PET-OMat-S (machine-learned potential) gives Va_Y^{0} in Y-Ru-In compound YRuIn5 (P4/mmm) (28-atom host supercell, chemical potentials taken from the elemental phases) an energy of formation of 2.3 eV.

r2SCAN predicts that Ni_i^{0} in nickel silver telluride Ni2AgTe3 (P-3m1) (36-atom host supercell, chemical potentials taken from the elemental phases) has an energy of formation of 0.3 eV.

r2SCAN gives Li_i^{0} in ordered Sn0.3125Ge0.625Si0.0625 (P3m1) (48-atom host supercell, chemical potentials taken from the elemental phases) (remark: doubtful: it includes the strain energy of another functional's geometry) an energy of formation of 0.3 eV.

r2SCAN+rVV10 gives Va_Rb^{0} in rubidium silver chloride Rb2AgCl7 (C2/m) (40-atom host supercell, chemical potentials taken from the elemental phases) an energy of formation of 5.9 eV.